DFT results

| Compound | Symmetry | System | Functional | Result |
|---|---|---|---|---|
| AsHf2PRu2 | P-6 | biaxially strained by +2% in the (0001) plane, cell otherwise fixed | DFT (LDA) | density of states within about 0.4 eV of the Fermi level 0.546 states/eV per atom; energy relative to the unstrained cell 18.67 meV/atom; mean in-plane stress, positive in tension 9.711 GPa |
| Cu3GaN | Pm-3m | - | DFT (LDA) | density of states within about 0.2 eV of the Fermi level 0.364 states/eV per atom |